## (100) GdPdSb₂ surface (P4/nmm), 8.8 Å thin film
DFT (PBEsol) results
specific surface energy: 1.01 J/m2

## SnS (Cmc21), sheet, 2 layers
HISS results
electron affinity: 3.07 eV
observed: SnS (Pnma): electron affinity 3.65 eV (single crystal, 300 K, XPS and IPES)

## (110) NbRhAu surface (I4mm), 9.5 Å thin film
r2SCAN meta-GGA results
specific surface energy: 1.62 J/m2

## BaHOBr (Pnma), I substituting for Br, 1 in 8
DFT-LDA results
computed largest Eg near the Fermi energy: 3.882 eV
computed HOMO-LUMO energy gap ΔEHL: 3.882 eV

## Hf₂AgZn₂ (P4/mbm)
DFT (PBEsol) results
density of states N(E) averaged over approximately EF ± 0.4 eV: 0.619 states/eV per atom

## CaMgAg2Au3 (C2)
HSE06 hybrid DFT results
computed bandgap energy: 0.00 eV

## CaMg₂CdTeSe₃ (Immm)
rMS-RPBEl results
hole effective mass (harmonic mean over directions): 0.506 m0

## Y₂Ir₄RhB₄ (Fmmm), point defect V_Y⁰, 33-atom cell, chemical potentials of the pure elements
r2SCAN+SOC results
remark: doubtful: it includes the strain energy of another functional's geometry
formation energy: 3.19 eV